Task: estimate the r2SCAN meta-GGA result for CuCmO2 (space group R-3m).
Answer: formation energy relative to the convex hull 44 meV atom⁻¹, energy of cohesion 5.69 eV/atom, mass density 8.46 g cm⁻³, total magnetization 0.00 μB per formula unit and formation enthalpy with spin-orbit coupling -2.329 eV/atom